| formula | symmetry | system | theory | remark | result | measured |
|---|---|---|---|---|---|---|
| rock salt magnesium oxide | - | substitutional arsenic on the oxygen site | r²SCAN with HSE06 band edges | an unsure finite-size correction; a charge may not be stable; the host's gap may be too narrow; this method missed its lab check | ε(2+/3+) − Ev 1.69 eV; Ec − ε(2+/3+) 4.85 eV | - |
| tantalum | Im-3m | nickel interstitial | RPBE on r²SCAN geometries | not checked against measurements | E_sol(Ni) vs. bulk Ni 2.42 eV | - |
| dried amorphous SiO2, with strained, exposed Si and 1.4 free OH per nm² | - | Zr atom (in C9H24N3Zr; bonded to 3 N, and to 3 O of the surface) of reacted Zr(NEtMe)4 (split into C9H24N3Zr (on O and Si) and C3H8N (on Si)), coverage 0.69 per nm² | PBEsol ΔSCF on r²SCAN+rVV10 geometries | its lab check passed, but had no case like this; one small patch, and a learned potential made the glass; the surface is metastable, as it has a lower form; its calibration, in a metal, may not carry over; other products may be lower; less sure for a transition metal in a compound | Zr 3d5/2 XPS peak position on a binding-energy scale zeroed at the adsorbate-free surface's vacuum level and calibrated with one measured line 185.84 eV | - |
| AlMe3 adsorbed on fluorinated bixbyite In2O3(111), with 10.1 F per nm² | - | molecularly adsorbed at 0.56 per nm² | HSE06-D3//r²SCAN+rVV10 | not checked against measurements; partly dissociated, with a bond stretched by over 18%; one of several forms of this termination; counts from the monomer, though the vapour can be largely dimers; at best metastable, as a reacted form is lower in r2SCAN+rVV10 | E_ads (negative for stable adsorption) -2.22 eV | - |
| fluorite-type cobalt disilicide | Fm-3m | - | RPA@PBEsol//rev-vdW-DF2 | not checked against measurements; counts from a ferromagnet, for which the RPA is doubtful | ΔEf -0.34 eV per atom | formation enthalpy = -24.6 kcal/mol (298 K) |
| β-Si3N4(0001) surface with OH and NH densities of 6.0 and 6.0 nm⁻², respectively | - | reaction O-H* + Hf(OiPr)4 → O-Hf(OiPr)3* + iPrOH (Hf(OiPr)4 = tetraisopropoxohafnium), 1.50 nm² slab cell, gas phase at 10 Pa | transition-state theory on HSE06-D3(BJ)//r²SCAN+rVV10 | not checked against measurements; the slab has a lower form | kB T² d ln k_des/dT for the gaseous product at 250 °C 0.70 eV; log10 k in s⁻¹ for the product desorption step at 250 °C 11.9 | - |
| two-atom system of uncharged Ne and Mg in free space | - | lowest state found, head-on (180° c.m. scattering), c.m. energies | scalar-relativistic r²SCAN | not checked against measurements | distance of closest approach at 1000 eV 0.3265 Å; distance of closest approach at 3000 eV 0.1945 Å | - |
| gas-phase dissociative ionization e⁻ + GaMe2(CF3) → GaMe2⁺ + CF3 + 2 e⁻ | - | - | CCSD(T)//ωB97X-D3(BJ) | not checked against measurements | thermodynamic energy threshold E_thr at 0 K 9.32 eV | - |
| amorphous Ga-Zn oxide (Ga:Zn = 1:1) | - | Ga atom (bonded to 4 O; 2.50 Å from the defect) at interstitial H (charge +1; as a hydroxyl; nearest metals Ga at 2.4 Å, Ga at 2.5 Å, Ga at 2.5 Å, Zn at 2.6 Å and Zn at 2.7 Å) | HSE06 on r²SCAN geometries | such values missed their lab check; a learned potential made the glass; the sign means little, as η is near 1 | C_Q (e²qQ/h) of ⁷¹Ga 13.0 MHz | - |
| first transition state in the aqueous cleavage of the Si-O bond of Si(OH)3-OB(OH)3⁻ (a cluster model of borosilicate glass) by acid hydrolysis with H3O⁺ | - | 3 further explicit waters, etchant at 1 mol/L, associative path; at this point: Si-O forms | ωB97M-V/SMD//B3LYP-D4 | - | Wiberg bond index of the Si–O bond to the leaving group 0.54; IAO charge on the central Si atom 1.91 e; partial charge on the leaving oxygen from intrinsic atomic orbital analysis -0.76 e; Wiberg bond order of the Si–O bond being formed 0.22 | - |
| N-doped amorphous In-Zn-O (one N_O, In:Zn = 2:1) | - | at an O position whose bonds to In were 2.13, 2.17, 2.18 and 2.24 Å long before the defect was created | r²SCAN | a learned potential made the glass; not checked against measurements, and a related check on crystals missed; a single hole may be bound too weakly; one site in one model; in a larger cell the conduction band may take its electrons | effective correlation energy U -0.20 eV | - |
| wurtzite-type AlN with zinc substituted on 16.7% and silicon on 16.7% of the cation sites | - | (0001) film, -3% biaxial strain, one Al32Zn8Si8N48 SQS, single-domain | r²SCAN+rVV10 | not checked against measurements | e33 piezoelectric coefficient 0.75 C/m²; e31 piezoelectric coefficient -0.73 C/m²; e15 piezoelectric coefficient -0.53 C/m²; substrate-clamped piezoelectric coefficient (e31,f) -0.92 C/m² | - |